DFT results

Pb4SnTe5 (R-3m), (10-17) surface by PET-MAD, on structures that it relaxed and DFT didn't (remark: on (10−17), S next to Pb and Sn, H to Te) => dissociative adsorption energy of H2S with fragments on neighboring sites, relaxed and evaluated with a machine-learned potential -0.10 eV
NbWNi6(001) (Pmm2) by PET-MAD, on structures that it relaxed and DFT didn't (remark: on the first side of (001), S next to Ni, H to Nb and Ni) => dissociative adsorption energy of H2S with fragments on neighboring sites, relaxed and evaluated with a machine-learned potential -2.34 eV